Simulation summary

| Compound | Case | Theory | Remark | High-frequency dielectric constant along a | High-frequency dielectric constant along b | Optical dielectric constant along the c axis |
|---|---|---|---|---|---|---|
| perovskite SrTiO3 supercell of 8 formula units with 2 Ti replaced by In and 1 O removed | most stable configuration found, fully relaxed, P1 symmetry, pseudocubic a ≤ b ≤ c | GGA-PBEsol | the same calculation in PBEsol on the r2SCAN+rVV10 structure missed its lab check | 5.43 | 5.23 | 5.27 |
| rutile TiO2 | (001) film strained 50% of the way to the lattice of RuO2, space group P42/mnm, the ideal rutile cell's axes a ≤ b | PBEsol on r2SCAN+rVV10 geometries | this method missed its lab check | 7.54 | 7.54 | 8.76 |
| rutile TiO2 supercell (8 formula units) containing 2 interstitial H plus 1 Zn substituting for Ti | most stable configuration found, cell and ions fully relaxed, Cm symmetry, ideal rutile axes (a ≤ b) | PBEsol on r2SCAN+rVV10 geometries | this method missed its lab check | 6.30 | 6.35 | 7.37 |
| rutile-type TiO2–ZrO2 superlattice with (100) interfaces | 2 and 1 cation planes in turn, stress-free, space group Pnn2, the ideal rutile cell's axes | DFT-LDA | the same calculation in PBEsol on the r2SCAN+rVV10 structure missed its lab check; the rutile cell can't hold a distortion that may lower it | 6.38 | 6.45 | 7.01 |
| rutile TiO2 | (110) film strained 50% of the way to the lattice of IrO2, space group Cmm2, the ideal rutile cell's axes a ≤ b | GGA-PBEsol | the same calculation in PBEsol on the r2SCAN+rVV10 structure missed its lab check | 7.34 | 7.34 | 7.98 |
| GdScO3 (perovskite) | epitaxial (001) film, -2% in-plane biaxial strain, P21/m symmetry, axes apc ≤ bpc | PBEsol on r2SCAN+rVV10 geometries | this method missed its lab check | 4.95 | 4.68 | 4.95 |
| rutile TiO2 with 1 La for Ti and 1 Ta for Ti in 8 formula units | lowest arrangement found, stress-free, space group P1, the ideal rutile cell's axes a ≤ b | r2SCAN+rVV10 | not checked against measurements; the rutile cell is partly reconstructed; from finite fields, so perhaps 2-3% low | 4.78 | 4.80 | 5.84 |
| anatase TiO2 supercell of 8 formula units with 2 Y substituting for Ti and 2 F for O | most stable configuration found, cell and ions fully relaxed, P-1 symmetry, ideal anatase axes (a ≤ b) | DFT-LDA | the same calculation in PBEsol on the r2SCAN+rVV10 structure missed its lab check; the anatase cell is partly reconstructed | 5.17 | 5.69 | 5.46 |
| TiO2:W (rutile, 2 W_Ti and 1 V_Ti in 8 formula units) | stress-free C2/m cell, most stable ordering found, in the frame of the ideal rutile cell with a ≤ b | PBEsol on r2SCAN+rVV10 geometries | this method missed its lab check; its symmetry isn't settled | 6.72 | 6.72 | 7.08 |
| a (111) superlattice of perovskite SrTiO3 and LaScO3 | 2 and 2 cation planes in turn, stress-free, space group P1, pseudocubic axes a ≤ b ≤ c | GGA-PBEsol | the same calculation in PBEsol on the r2SCAN+rVV10 structure missed its lab check | 5.40 | 5.44 | 5.45 |
| anatase-phase TiO2 in which 1 Zn and 2 Sb replace Ti atoms in a cell of 8 formula units | most favorable arrangement found, P2 symmetry, no external stress, a ≤ b in the ideal anatase frame | PBEsol on r2SCAN+rVV10 geometries | this method missed its lab check | 5.61 | 5.61 | 5.31 |
| CaHfO3 (perovskite) | epitaxial (001) film, -2% in-plane biaxial strain, P21/m symmetry, axes apc ≤ bpc | PBEsol on r2SCAN+rVV10 geometries | this method missed its lab check | 4.46 | 4.38 | 4.50 |
| CaTiO3 (perovskite) | (001) film, -2% epitaxial strain, Pm phase, pseudocubic setting a ≤ b | PBEsol on r2SCAN+rVV10 geometries | this method missed its lab check | 6.20 | 6.19 | 5.86 |
| rutile TiO2 supercell (8 formula units) containing 1 interstitial H plus 1 Al substituting for Ti | (110) film with in-plane lattice fixed to IrO2, most favorable arrangement found, P1 symmetry, a ≤ b in the ideal rutile frame | GGA-PBEsol | the same calculation in PBEsol on the r2SCAN+rVV10 structure missed its lab check | 6.44 | 6.55 | 6.76 |
| Sr5Ti4O13 (Ruddlesden-Popper) | (001) film at +3% biaxial strain, space group Cmc21, the ideal Ruddlesden-Popper cell's axes a ≤ b | DFT-LDA | the same calculation in PBEsol on the r2SCAN+rVV10 structure missed its lab check | 5.38 | 5.38 | 5.53 |
| periodic (110) heterostructure of alternating SrTiO3 and BaTiO3 perovskite layers | 2 and 2 cation planes in turn, stress-free, space group Pc, pseudocubic axes a ≤ b | DFT-LDA | the same calculation in PBEsol on the r2SCAN+rVV10 structure missed its lab check | 6.32 | 6.32 | 6.39 |
| rutile TiO2 codoped with 2 Ga_Ti and 1 W_Ti per 8 f.u. | lowest-energy configuration found, relaxed to zero stress, space group C2, parent rutile axes with a ≤ b | PBEsol on r2SCAN+rVV10 geometries | this method missed its lab check | 6.32 | 6.32 | 7.17 |
| rutile-type TiO2 with 1 Hf substituted for Ti per 8 formula units | (110) film, -2% biaxial strain, space group C2/m, ideal rutile axes with a ≤ b | DFT-LDA | the same calculation in PBEsol on the r2SCAN+rVV10 structure missed its lab check; for one orientation of the dopants | 6.94 | 6.94 | 8.12 |
| rutile TiO2 with 2 Y for Ti and 1 O vacancy in 8 formula units | lowest arrangement found, (101) film clamped to the lattice of MoO2, space group P1, the ideal rutile cell's axes | PBEsol on r2SCAN+rVV10 geometries | this method missed its lab check | 5.21 | 5.41 | 5.89 |
| Ba-substituted perovskite SrTiO3 (3 Ba on Sr sites per 4 formula units) | lowest arrangement found, (110) film at -2% biaxial strain, space group Pmm2, pseudocubic axes a ≤ b | PBEsol on r2SCAN+rVV10 geometries | this method missed its lab check; for one orientation of the dopants | 6.04 | 6.04 | 6.40 |
| Ruddlesden-Popper Sr2TiO4 | (001) film clamped to the lattice of SrMoO3, space group Fmm2, the ideal Ruddlesden-Popper cell's axes a ≤ b | DFT-LDA | the same calculation in PBEsol on the r2SCAN+rVV10 structure missed its lab check; its symmetry isn't settled | 5.06 | 5.06 | 4.87 |
| anatase TiO2 with 2 Gd for Ti and 1 O vacancy in 8 formula units | lowest arrangement found, stress-free, space group P1, the ideal anatase cell's axes a ≤ b | DFT-LDA | the same calculation in PBEsol on the r2SCAN+rVV10 structure missed its lab check; the anatase cell is probably only metastable; the anatase cell is partly reconstructed | 5.77 | 5.68 | 5.72 |
| rutile-type TiO2–HfO2 superlattice with (100) interfaces | 2 cation layers alternating with 2, unstressed Pc phase, parent rutile axes | GGA-PBEsol | the same calculation in PBEsol on the r2SCAN+rVV10 structure missed its lab check | 5.57 | 5.69 | 5.98 |
| rutile-structured TiO2 with Ba-for-Ti and F-for-O substitutions (1 and 2, respectively, per 16-f.u. supercell) | lowest-energy configuration found, relaxed to zero stress, space group P1, parent rutile axes with a ≤ b | GGA-PBEsol | the same calculation in PBEsol on the r2SCAN+rVV10 structure missed its lab check; the rutile cell is partly reconstructed; the rutile cell can't hold a distortion that may lower it | 6.27 | 6.20 | 7.33 |